Simulation summary

According to r2SCAN+rVV10, a (0001)-oriented surface of PbZrO₃ (PZO) (R-3) (Pb-terminated, with 3 O beneath, from the bulk band edges) has a CBM depth below vacuum of 1.60 eV.
According to DFT-HSE06, RbGdSe₂(10-14) (R-3m) (Se-terminated, with RbGd beneath, from the bulk band edges) has a CBM depth below vacuum of 2.29 eV.
According to DFT-HSE06, Cd₂Zn₂Te₃Se(101) (C2) (Cd₂Zn₂Te₃Se-terminated, with Cd₂Zn₂Te₃Se beneath, from the bulk band edges) has a CBM depth below vacuum of 4.00 eV.
At the DFT-r2SCAN level, Mg₆MnS₈(110) (Fm-3m) (terminated by a half layer of S, with a half layer of Mg, a half layer of S and Mg₂MnS₄ beneath, from the bulk band edges) shows a CBM depth below vacuum of 4.87 eV.
At the DFT-HSE06 level, Cu₂ZnSiTe₂Se₂(001) (C2) (terminated by a half layer of Zn, with Te beneath, from the bulk band edges) shows a CBM depth below vacuum of 4.05 eV.
According to DFT-HSE06, Tl₂Sn₂S₃(100) (C2/c) (terminated by a half layer of S, with TlSn beneath, from the bulk band edges) has a CBM depth below vacuum of 4.14 eV.
At the DFT-r2SCAN level, Sr₃CuRhO₆(001) (C2/c) (O-terminated, with SrCu beneath, from the bulk band edges) shows a CBM depth below vacuum of 3.55 eV.
At the DFT-r2SCAN level, the (100) surface of Sc4O4S3 (Amm2) (ending in half a plane of ScO over S, from the bulk band edges) shows a CBM depth below vacuum of 3.44 eV.